First-principles data

* C6H6F8O6 (C2/c), at 1 GPa: LDA hole effective mass (harmonic mean over directions) 2.116 m_0
* KAgHgS2 (P1): vdW-DF-C09 (remark: doubtful) hole effective mass (harmonic mean over directions) 0.377 m_0
* hexaiodobenzene (C6I6), -2.25% biaxial (001) strain at constant perpendicular cell length: r²SCAN+D3(BJ) hole effective mass (harmonic mean over directions) 1.156 m_0, strain energy Es 2.794 meV per atom, mean biaxial stress (tension positive) -0.873 GPa
* wolframite-type indium vanadate, (001)-plane biaxial strain: +2.4%: GGA-PBEsol hole effective mass (harmonic mean over directions) 1.245 m_0, strain energy Es 9.582 meV per atom, mean biaxial stress (tension positive) 5.880 GPa
* GaB4As3PSb (P1): r²SCAN hole effective mass (harmonic mean over directions) 0.219 m_0
* COS (carbonyl sulfide) (R3m), pressurized to 1.5 GPa: r²SCAN-L hole effective mass (harmonic mean over directions) 3.601 m_0
* BN (boron nitride) (P-6m2), +2% [1-100] uniaxial strain: GFN1-xTB (tight binding) (remark: doubtful) hole effective mass (harmonic mean over directions) 1.877 m_0
* Cs3ReO4 (I-42m): r²SCAN hole effective mass (harmonic mean over directions) 3.178 m_0
* Pb3SnHgS5 (R3m): GGA-PBEsol hole effective mass (harmonic mean over directions) 0.373 m_0
* Cd3ZnSe4 (P-43m): LDA hole effective mass (harmonic mean over directions) 0.122 m_0
* Al5Ga3Sb4As4 (Cm): r²SCAN hole effective mass (harmonic mean over directions) 0.213 m_0, VRH shear modulus G 34.70 GPa, Hill Young's modulus EH 86.73 GPa, VRH Poisson's ratio 0.250, estimated Vickers hardness (empirical correlation) 5.240 GPa
* CsSe3 (P-1), +0.8% uniaxial strain along [001]: GGA-PBEsol hole effective mass (harmonic mean over directions) 1.772 m_0